First-principles data

cubic Ar (#225), P = 4.5 GPa
functional: optB86b-vdW
mean electron mass: 0.47 electron masses
lab value: Ar (solid, Fm-3m) at ambient pressure: electron mass 0.5 m_e (from Wannier series of Xe impurity, impurity exciton spectra)

rhombohedral Ag2SnCl6 (#148), -3% (0001) biaxial strain, out-of-plane dimension fixed
functional: r²SCAN+D3(BJ)
mean electron mass: 0.55 electron masses

orthorhombic GaVO4 (#30), with the lattice vectors of GaNbO4
functional: DFT-r2SCAN
remark: doubtful
mean electron mass: 1.92 electron masses

hexagonal diamond Si (#194)
functional: HISS
mean electron mass: 0.26 electron masses
lab value: Si (phase not stated): electron mass 0.19 m_e (light electrons (smaller of two masses))

rhombohedral YInS2 (#166)
functional: DFT-r2SCAN
mean electron mass: 1.06 electron masses

rhombohedral Zn2Sc3AlO8 (#166), with the lattice vectors of Zn2Ga3AlO8
functional: revTPSS
mean electron mass: 0.45 electron masses

triclinic Ba10N4SeS3 (#1)
functional: TM
mean electron mass: 0.37 electron masses

tetragonal ZnHgSi2P4 (#82)
functional: DFT-r2SCAN
remark: doubtful
mean electron mass: 0.34 electron masses